Calculated properties

Calculations on Y2Pt10Cd3Ga (space group Amm2) with r2SCAN yield a formation energy per atom of -0.72 eV/atom. Calculations on HgCdTeSe (space group P4/mmm) with PET-OMat-S (machine-learned potential) yield a formation energy per atom of -0.18 eV/atom. With r2SCAN+rVV10, we obtain for Fe5Pb (space group P4/mmm) a formation energy per atom of 0.25 eV/atom. Calculations on HfVMo2N2 (space group Amm2) with r2SCAN yield a formation energy per atom of -0.75 eV/atom. Calculations on Gd3SnO (space group Pm-3m) with PBEsol yield a formation energy per atom of -1.60 eV/atom. With PET-OMat-S (machine-learned potential), we obtain for Pd6AgAuZn4 (space group I4/mmm) a formation energy per atom of -0.45 eV/atom. With rev-vdW-DF2, we obtain for ThNI (space group P4/nmm) a formation energy per atom of -2.05 eV/atom. With PBEsol, we obtain for Sc2ZrPd (space group P4/mmm) a formation energy per atom of -0.44 eV/atom. Calculations on Ca4MgSe5 (space group R-3m) with r2SCAN yield a formation energy per atom of -2.13 eV/atom. Calculations on C10H8N2Te2 (space group P2_1/c) with LDA (remark: doubtful: it includes the strain energy of another functional's geometry) yield a formation energy per atom of 0.07 eV/atom. Calculations on LiAgSi2 (space group P-6m2) with PBEsol yield a formation energy per atom of 0.69 eV/atom. With PBEsol, we obtain for YReNi4 (space group F-43m) a formation energy per atom of 0.01 eV/atom. Calculations on BeFe2Si (space group P4/mmm) with PBEsol yield a formation energy per atom of -0.42 eV/atom. Calculations on Co9AgCu2 (space group P-1) (P-1 ordering, 50% unlike pairs) with MACE-MPA-0 (machine-learned potential) yield a formation energy per atom of 0.20 eV/atom. Calculations on YPO4 (space group P6_222) with PBEsol yield a formation energy per atom of -2.93 eV/atom. With r2SCAN+rVV10, we obtain for Ni2CrSe4 (space group P-42m) a formation energy per atom of -0.32 eV/atom. Calculations on CoFePdNi (space group P2/m) with PBEsol yield a formation energy per atom of 0.04 eV/atom. With r2SCAN+SOC, we obtain for Y4Ir7Si6 (space group Im-3m) a formation energy per atom of -1.08 eV/atom. With HSE06, we obtain for Zr2GaB (space group R-3m) (remark: doubtful: it includes the strain energy of another functional's geometry) a formation energy per atom of -0.55 eV/atom. With r2SCAN, we obtain for TaNbNi (space group P4/nmm) a formation energy per atom of -0.13 eV/atom. With PBEsol, we obtain for Ti2Sb (space group Pnma) a formation energy per atom of -0.51 eV/atom. With WC, we obtain for Au5Bi (space group P2/m) a formation energy per atom of 0.08 eV/atom. Calculations on ZrSPo (space group Pnma) with vdW-DF2 yield a formation energy per atom of -1.20 eV/atom. Calculations on Ti2RuC (space group P6_3/mmc) with HSE06 yield a formation energy per atom of -0.72 eV/atom. Calculations on Hf2Nb2WC5 (space group R3m) with TM (remark: doubtful: it includes the strain energy of another functional's geometry) yield a formation energy per atom of -0.69 eV/atom. With LDA, we obtain for Pd8SbP2 (space group C2/m) (remark: doubtful: it includes the strain energy of another functional's geometry) a formation energy per atom of -0.49 eV/atom. With PBEsol, we obtain for CuTeAsSe (space group R3m) a formation energy per atom of 0.03 eV/atom. Calculations on InAl5PAs5 (space group P3m1) with PBEsol yield a formation energy per atom of -0.39 eV/atom. Calculations on Co3GaGe2 (space group P6/mmm) with r2SCAN (remark: doubtful: it includes the strain energy of another functional's geometry) yield a formation energy per atom of -0.14 eV/atom. With r2SCAN, we obtain for V5Pt (space group C2/m) a formation energy per atom of -0.33 eV/atom. With PBEsol, we obtain for FeCoPd (space group Pnma) a formation energy per atom of 0.06 eV/atom. With r2SCAN, we obtain for Ca2ScNbO6 (space group P4/mmm) a formation energy per atom of -3.29 eV/atom.